We ran transition-state theory on r2SCAN+rVV10 on the reaction Ru(tmm)(CO)3 → Ru(tmm)(CO)2* + CO* (Ru(tmm)(CO)3 = tricarbonyl(trimethylenemethane)ruthenium) at a full inhibitor layer of butylphosphonic acid (bound by BuPO3H2 → PC4H10O3* + ½ H2; 5.4 per nm²) on clean cobalt (0001) surface (1.47 nm² surface unit cell, gas-phase pressure of 10 Pa) (remark: not checked against measurements; a surface atom is drawn up, over an unknown barrier; from a constrained structure, not a true saddle; the final products' energy is unknown; with estimated vibrations) and found that its log10 of the net turnover frequency in s⁻¹ at 150 °C, neglecting competing reactions is -45.5, its log10 of the net turnover frequency in s⁻¹ at 250 °C, neglecting competing reactions is -37.0 and its log10 of the net turnover frequency in s⁻¹ at 350 °C, neglecting competing reactions is -31.2.
When the reaction SiMe2(NMe2)2 → SiMe2(NMe2)* + NMe2* (with one of the surface's OH pulled off it and onto the Si in the product's settled form, so that the unit has no bond to the surface; SiMe2(NMe2)2 = bis(dimethylamino)dimethylsilane) on a-Al2O3 (7.2 OH/nm²) (1.11 nm² surface unit cell, gas-phase pressure of 10 Pa) is calculated with transition-state theory on r2SCAN+rVV10 (remark: this method missed its lab check on sticking probabilities; a product has no bond to the surface, and might desorb; one patch of a glass that a learned potential made; other bonds change too; the product can fall back, so it assumes a further step that takes 1 s; the saddle covers only part of the step; the slab has a lower form; with estimated vibrations), the log10 of the net turnover frequency in s⁻¹ at 150 °C, neglecting competing reactions is -9.4, the log10 of the net turnover frequency in s⁻¹ at 250 °C, neglecting competing reactions is -8.7, the log10 of the net turnover frequency in s⁻¹ at 350 °C, neglecting competing reactions is -8.1 and the log10 of the net turnover frequency in s⁻¹ at 450 °C, neglecting competing reactions is -8.6.
We ran transition-state theory on r2SCAN+rVV10 on the reaction O-H* + Hf(MeCp)2Me(OMe) → O-Hf(MeCp)2(OMe)* + CH4 (Hf(MeCp)2Me(OMe) = methoxo(methyl)bis(methylcyclopentadienyl)hafnium) at a full inhibitor layer of ethanol (bound by EtOH + OH* → C2H5O* + H2O; 5.9 per nm²) on a-HfO2 (6.7 OH/nm²) (1.19 nm² surface unit cell, gas-phase pressure of 10 Pa) (remark: not checked against measurements; a higher saddle may lie on the way; a surface atom is drawn up, over an unknown barrier; an unconfirmed saddle; one patch of a glass that a learned potential made; with estimated vibrations) and found that its log10 of the net turnover frequency in s⁻¹ at 150 °C, neglecting competing reactions is -35.1, its log10 of the net turnover frequency in s⁻¹ at 250 °C, neglecting competing reactions is -29.3 and its log10 of the net turnover frequency in s⁻¹ at 350 °C, neglecting competing reactions is -25.4.
When the reaction Co(CO)2* + H2 → CoH(CO)2* + H* (with that H on an atom that held the fragment) on TiN(111), with a full layer of O in the places of the next N, and H on one O in three, carrying the product of O-H* + CoCp(CO)2 → O-Co(CO)2* + CpH (0.93 nm² surface unit cell, gas-phase pressure of 10 Pa) is calculated with transition-state theory on optB88-vdW//r2SCAN+rVV10 (remark: not checked against measurements; includes a rearrangement of the surface; the precursor's own reaction is doubtful; the product can fall back, so it assumes a further step that takes 1 s; with estimated vibrations), the log10 of the net turnover frequency in s⁻¹ at 150 °C, neglecting competing reactions is -17.3, the log10 of the net turnover frequency in s⁻¹ at 250 °C, neglecting competing reactions is -16.2, the log10 of the net turnover frequency in s⁻¹ at 350 °C, neglecting competing reactions is -15.4 and the log10 of the net turnover frequency in s⁻¹ at 450 °C, neglecting competing reactions is -14.9.
When the reaction O-H* + Mn(iPr-amd)2 → O-Mn(iPr-amd)* + HiPr-amd (Mn(iPr-amd)2 = bis(N,N'-diisopropylacetamidinato)manganese) on a-SiO2 (4.1 OH/nm²) (1.45 nm² surface unit cell, gas-phase pressure of 10 Pa) is calculated with transition-state theory on HSE06-D3(BJ)//r2SCAN+rVV10 (remark: r2SCAN+rVV10 missed its lab check on sticking probabilities; an upper limit; no saddle was found; one patch of a glass that a learned potential made; the slab has a lower form), the log10 of the net turnover frequency in s⁻¹ at 150 °C, neglecting competing reactions is 4.1, the log10 of the net turnover frequency in s⁻¹ at 250 °C, neglecting competing reactions is 4.1, the log10 of the net turnover frequency in s⁻¹ at 350 °C, neglecting competing reactions is 4.1 and the log10 of the net turnover frequency in s⁻¹ at 450 °C, neglecting competing reactions is 4.0.
When the reaction Ru(tmm)(CO)3 → Ru(tmm)(CO)2* + CO* (Ru(tmm)(CO)3 = tricarbonyl(trimethylenemethane)ruthenium) at a full inhibitor layer of FC6H4NH2 (bound by FC6H4NH2 → C6H5NF* + ½ H2; 2.5 per nm²), less one molecule per cell, on bare Ru(0001) (1.57 nm² cell, gas at 10 Pa) is calculated with transition-state theory on rev-vdW-DF2//r2SCAN+rVV10 (remark: not checked against measurements; from a constrained structure, not a true saddle; the top may be a constrained point on the way into the layer; with estimated vibrations), the log10 of the net turnover frequency in s⁻¹ at 150 °C, neglecting competing reactions is -1.4, the log10 of the net turnover frequency in s⁻¹ at 250 °C, neglecting competing reactions is -1.3 and the log10 of the net turnover frequency in s⁻¹ at 350 °C, neglecting competing reactions is -1.2.
When the reaction [C6H5O]* + HfCl4 → Cl* + [C6H5O]HfCl3 at a full inhibitor layer of phenol (bound by phenol → C6H5O* + H*; 1.7 per nm²) on amorphous Si3N4 with 4.3 NH2 and 4.3 NH per 100 Å² of surface (1.16 nm² surface unit cell, gas-phase pressure of 10 Pa) is calculated with transition-state theory on r2SCAN+rVV10 (remark: not checked against measurements; its edge-sharing tetrahedra may be unusually reactive; one patch of a glass that a learned potential made; the slab has a lower form; with estimated vibrations), the log10 of the net turnover frequency in s⁻¹ at 150 °C, neglecting competing reactions is -12.4, the log10 of the net turnover frequency in s⁻¹ at 250 °C, neglecting competing reactions is -7.5 and the log10 of the net turnover frequency in s⁻¹ at 350 °C, neglecting competing reactions is -4.2.
We ran transition-state theory on rev-vdW-DF2//r2SCAN+rVV10 on the reaction Ru(EtCp)2 → C14H17Ru* + H* (by C-H scission; Ru(EtCp)2 = bis(ethylcyclopentadienyl)ruthenium) at a full inhibitor layer of (dimethylamino)dimethyl(octyl)silane (bound by SiMe2(nOct)(NMe2) → SiC12H28N* + ½ H2; 1.3 per nm²) on bare Cu(111) (1.48 nm² cell, gas at 10 Pa) (remark: not checked against measurements; an unconfirmed saddle; assumes that the H is carried off; the inhibitors move aside, over an unknown barrier; with estimated vibrations) and found that its log10 of the net turnover frequency in s⁻¹ at 150 °C, neglecting competing reactions is -13.4, its log10 of the net turnover frequency in s⁻¹ at 250 °C, neglecting competing reactions is -11.0 and its log10 of the net turnover frequency in s⁻¹ at 350 °C, neglecting competing reactions is -9.3.
We ran transition-state theory on HSE06-D3(BJ)//r2SCAN+rVV10 on the reaction O-H* + MoCl5 → O-MoCl4* + HCl at a full inhibitor layer of bis(dimethylamino)dimethylsilane (bound by SiMe2(NMe2)2 + H* → SiC4H12N* + C2H7N; 2.0 per nm²) on OH-terminated a-MoO3 (4.1 OH/nm²) as a model for molybdenum native oxide (1.46 nm² surface unit cell, gas-phase pressure of 10 Pa) (remark: not checked against measurements; a structure isn't fully relaxed; from a constrained structure, not a true saddle; its electronic state is in doubt; one patch of a glass that a learned potential made; with estimated vibrations) and found that its log10 of the net turnover frequency in s⁻¹ at 250 °C, neglecting competing reactions is 0.1, its log10 of the net turnover frequency in s⁻¹ at 400 °C, neglecting competing reactions is 0.0 and its log10 of the net turnover frequency in s⁻¹ at 550 °C, neglecting competing reactions is 0.0.
When the reaction RuEt(CO)2* + H2 → RuH(CO)2* + C2H6 on Cu2O(100) with 5.6 bridging OH per nm² (a model of copper's native oxide), carrying the product of O-H* + RuCpEt(CO)2 → O-RuEt(CO)2* + CpH (1.43 nm² surface unit cell, gas-phase pressure of 10 Pa) is calculated with transition-state theory on rev-vdW-DF2//r2SCAN+rVV10 (remark: not checked against measurements; a higher saddle may lie on the way; its electronic state is in doubt; the path was followed in a higher electronic state; the precursor's own reaction is doubtful), the log10 of the net turnover frequency in s⁻¹ at 150 °C, neglecting competing reactions is -10.5, the log10 of the net turnover frequency in s⁻¹ at 250 °C, neglecting competing reactions is -8.0, the log10 of the net turnover frequency in s⁻¹ at 350 °C, neglecting competing reactions is -6.3 and the log10 of the net turnover frequency in s⁻¹ at 450 °C, neglecting competing reactions is -5.1.
We ran transition-state theory on optB88-vdW//r2SCAN+rVV10 on the reaction MoO2Cl2 → MoO2Cl* + Cl* at a full inhibitor layer of butanethiol (bound by BuSH → C4H9S* + ½ H2; 6.1 per nm²) on bare W(110) (1.48 nm² cell, gas at 10 Pa) (remark: not checked against measurements; from a constrained structure, not a true saddle; the adsorbed precursor is ionized, so this holds only at about one per cell; the inhibitors move aside, over an unknown barrier; the top may be a constrained point on the way into the layer; with estimated vibrations) and found that its log10 of the net turnover frequency in s⁻¹ at 250 °C, neglecting competing reactions is -20.6, its log10 of the net turnover frequency in s⁻¹ at 400 °C, neglecting competing reactions is -16.1 and its log10 of the net turnover frequency in s⁻¹ at 550 °C, neglecting competing reactions is -13.2.
When the reaction Ru(tmm)(CO)3 → Ru(tmm)(CO)2* + CO (Ru(tmm)(CO)3 = tricarbonyl(trimethylenemethane)ruthenium) at a full inhibitor layer of butylphosphonic acid (bound by BuPO3H2 + OH* → PC4H10O3* + H2O; 4.7 per nm²) on a-Ta2O5 (4.7 OH/nm²) (1.27 nm² surface unit cell, gas-phase pressure of 10 Pa) is calculated with transition-state theory on r2SCAN+rVV10 (remark: not checked against measurements; a structure isn't fully relaxed; from a constrained structure, not a true saddle; one patch of a glass that a learned potential made; other bonds change too; the final products' energy is unknown; the inhibitors move aside, over an unknown barrier; the slab has a lower form; with estimated vibrations), the log10 of the net turnover frequency in s⁻¹ at 150 °C, neglecting competing reactions is -111.2, the log10 of the net turnover frequency in s⁻¹ at 250 °C, neglecting competing reactions is -90.1 and the log10 of the net turnover frequency in s⁻¹ at 350 °C, neglecting competing reactions is -75.8.
When the reaction MoF6 → MoF5* + F* at a full inhibitor layer of 3-hexyne (bound by hexyne → C6H9* + ½ H2; 3.3 per nm²) on bare Mo(110) (1.54 nm² cell, gas at 10 Pa) is calculated with transition-state theory on rev-vdW-DF2//r2SCAN+rVV10 (remark: not checked against measurements; from a constrained structure, not a true saddle; the adsorbed precursor is ionized, so this holds only at about one per cell; the product can fall back, so it assumes a further step that takes 1 s; the rate leaves out the wait in a deeper state, so may be far too fast; the top may be a constrained point on the way into the layer; with estimated vibrations), the log10 of the net turnover frequency in s⁻¹ at 250 °C, neglecting competing reactions is 1.3, the log10 of the net turnover frequency in s⁻¹ at 400 °C, neglecting competing reactions is -1.2 and the log10 of the net turnover frequency in s⁻¹ at 550 °C, neglecting competing reactions is -3.2.
When the reaction Mo(cht)(CO)3 → C10H7MoO3* + H* (by C-H scission, and then H2O leaves to the gas, taking the surface's OH with it; Mo(cht)(CO)3 = tricarbonyl(cycloheptatriene)molybdenum) on wurtzite CoO(0001) with 5.7 bridging OH per nm² (a model of native cobalt oxide) (1.40 nm² surface unit cell, gas-phase pressure of 10 Pa) is calculated with transition-state theory on optB88-vdW//r2SCAN+rVV10 (remark: r2SCAN+rVV10 missed its lab check on sticking probabilities; a lower path may exist; an upper limit; includes a rearrangement of the surface; the adsorbed molecule has a nearly broken bond; this method nearly closes the oxide's gap), the log10 of the net turnover frequency in s⁻¹ at 150 °C, neglecting competing reactions is -5.6, the log10 of the net turnover frequency in s⁻¹ at 250 °C, neglecting competing reactions is -2.7, the log10 of the net turnover frequency in s⁻¹ at 350 °C, neglecting competing reactions is -2.4 and the log10 of the net turnover frequency in s⁻¹ at 450 °C, neglecting competing reactions is -2.2.
We ran transition-state theory on rev-vdW-DF2//r2SCAN+rVV10 on the reaction [C4H9S]* + HfCl4 → Cl* + [C4H9S]HfCl3* at a full inhibitor layer of butanethiol (bound by BuSH + OH* → C4H9S* + H2O; 5.5 per nm²) on hydroxylated wurtzite ZnO(0001) (5.6 bridging OH/nm²) (1.44 nm² surface unit cell, gas-phase pressure of 10 Pa) (remark: not checked against measurements; from a constrained structure, not a true saddle; in the adsorbed product the ligand only bridges to the surface; other bonds change too; the polar slab has an unscreened field; the product can fall back, so it assumes a further step that takes 1 s; the top may be a constrained point on the way into the layer; the top of the way in, as none of the reaction's own was located; with estimated vibrations) and found that its log10 of the net turnover frequency in s⁻¹ at 150 °C, neglecting competing reactions is -28.2, its log10 of the net turnover frequency in s⁻¹ at 250 °C, neglecting competing reactions is -24.0 and its log10 of the net turnover frequency in s⁻¹ at 350 °C, neglecting competing reactions is -22.2.
When the reaction Ru(dmbd)(CO)3 → Ru(dmbd)(CO)2* + CO (Ru(dmbd)(CO)3 = tricarbonyl(2,3-dimethylbutadiene)ruthenium) on a-InGaZnO4 (6.9 OH/nm²) (1.16 nm² surface unit cell, gas-phase pressure of 10 Pa) is calculated with transition-state theory on rev-vdW-DF2//r2SCAN+rVV10 (remark: this method missed its lab check on sticking probabilities; one patch of a glass that a learned potential made; the slab has a lower form), the log10 of the net turnover frequency in s⁻¹ at 150 °C, neglecting competing reactions is -10.7, the log10 of the net turnover frequency in s⁻¹ at 250 °C, neglecting competing reactions is -8.9, the log10 of the net turnover frequency in s⁻¹ at 350 °C, neglecting competing reactions is -7.7 and the log10 of the net turnover frequency in s⁻¹ at 450 °C, neglecting competing reactions is -6.8.
We ran transition-state theory on HSE06-D3(BJ)//r2SCAN+rVV10 on the reaction Ge-H* + MoCl5 → Ge-MoCl4* + HCl at a full inhibitor layer of (dimethylamino)trimethylsilane (bound by SiMe3(NMe2) + H* → SiC3H9* + C2H7N; 3.3 per nm²) on Si0.5Ge0.5(100), with OH on each dimer's Si and H on its Ge, on alternate sides of the row (1.22 nm² cell, gas at 10 Pa) (remark: not checked against measurements; an electron may have moved between the precursor and the surface; from a constrained structure, not a true saddle; its electronic state is in doubt; one random arrangement of the alloy; the final products' energy is unknown; with estimated vibrations) and found that its log10 of the net turnover frequency in s⁻¹ at 250 °C, neglecting competing reactions is -29.9, its log10 of the net turnover frequency in s⁻¹ at 400 °C, neglecting competing reactions is -23.3 and its log10 of the net turnover frequency in s⁻¹ at 550 °C, neglecting competing reactions is -19.0.
When the reaction O-H* + Si(nPr)(OMe)3 → O-Si(nPr)(OMe)2* + MeOH (Si(nPr)(OMe)3 = trimethoxy(propyl)silane) on a-TiO2 (4.1 OH/nm²) (1.46 nm² surface unit cell, gas-phase pressure of 10 Pa) is calculated with transition-state theory on ωB97M-V//r2SCAN+rVV10 (remark: r2SCAN+rVV10 missed its lab check on sticking probabilities; one patch of a glass that a learned potential made; the saddle covers only part of the step; the saddle may be that of another motion), the log10 of the net turnover frequency in s⁻¹ at 150 °C, neglecting competing reactions is 4.2, the log10 of the net turnover frequency in s⁻¹ at 250 °C, neglecting competing reactions is 3.5, the log10 of the net turnover frequency in s⁻¹ at 350 °C, neglecting competing reactions is 2.4 and the log10 of the net turnover frequency in s⁻¹ at 450 °C, neglecting competing reactions is 1.5.
When the reaction O-H* + Ru(EtCp)(NC4H4) → O-Ru(NC4H4)* + EtCpH (Ru(EtCp)(NC4H4) = (ethylcyclopentadienyl)(pyrrolyl)ruthenium) on amorphous WO3 with 4.1 OH per nm² (a model of tungsten's native oxide) (1.46 nm² cell, gas at 10 Pa) is calculated with transition-state theory on HSE06-D3(BJ)//r2SCAN+rVV10 (remark: r2SCAN+rVV10 missed its lab check on sticking probabilities; a lower path may exist; one patch of a glass that a learned potential made), the log10 of the net turnover frequency in s⁻¹ at 150 °C, neglecting competing reactions is -11.5, the log10 of the net turnover frequency in s⁻¹ at 250 °C, neglecting competing reactions is -6.3, the log10 of the net turnover frequency in s⁻¹ at 350 °C, neglecting competing reactions is -4.5 and the log10 of the net turnover frequency in s⁻¹ at 450 °C, neglecting competing reactions is -3.4.